First-principles data

With PBEsol, we obtain for randomly placed Pd atoms on Al sites in Al3Sc (Pm-3m) (2.9 per 100 lattice sites, or 4% of the Al sites) a closest Pd···Pd contact of 3.00 Å, a minimum interatomic distance r_min for Pd-Sc pairs of 2.87 Å, a minimum interatomic distance r_min for Pd-Al pairs of 2.72 Å, a closest Sc···Sc contact of 3.97 Å, a minimum interatomic distance r_min for Sc-Al pairs of 2.80 Å and a closest Al···Al contact of 2.74 Å. With HSE06 on r2SCAN geometries, we obtain for an O atom (bonded to 4 In and 1 Zn at 2.17 to 2.51 Å) in amorphous indium gallium zinc oxide with an atomic ratio of In:Ga:Zn = 5:1:3 (defect-free, quenched sample 5) (remark: such values missed their lab check; a learned potential made the glass; the sign means little, as η is near 1) a ¹⁷O quadrupole coupling constant (C_Q) of -1.65 MHz.